gaseous AsI, name: arsenic monoiodide by ωB97X-D3(BJ) -> As-I distance 2.462 Å
gaseous AsI2⁺, singlet, cation of: arsenic diiodide by ωB97X-D3(BJ) -> As-I distance (center to ligand) 2.403 Å, I-As-I angle 104 degrees